First-principles data

With RPBE//r²SCAN+rVV10, we obtain for the etch reaction AlF3(s) + 3 H2(g) → AlH3(g) + 3 HF(g) of solid AlF3 (R-3c) (remark: only r2SCAN+rVV10 has a lab check's verdict) an overall energy of reaction per atom etched of 6.61 eV.

Calculations on the reaction Al* + 3 F* + 2 HI(g) → Al vacancy + AlFI2(g) + 2 HF(g) at a top Al atom (originally bonded to 3 O and 3 F) on fluorinated α-phase Al2O3(0001) with 15.3 F per square nanometre (cell area 1.37 nm²) with ωB97M-V//r²SCAN+rVV10 (remark: r2SCAN+rVV10 missed its lab check on which materials etch) yield an overall energy of reaction per atom etched of 5.32 eV.